Calculated properties

Formula & Symmetry & System & Method & Remark & Equilibrium activation energy of diffusion by V vacancies, from its most stable site (V-rich) [eV] & Equilibrium activation energy of diffusion by V vacancies, from its most stable site (N-rich) [eV] \\
\hline
VN (vanadium nitride) & P-6m2, hexagonal & Ni in solid solution, chemical potentials bounded by the elemental phases or spontaneous vacancy formation, competing compounds not considered & PBEsol on r2SCAN geometries & the same calculation in r2SCAN missed its lab check & 6.82 & 4.06 \\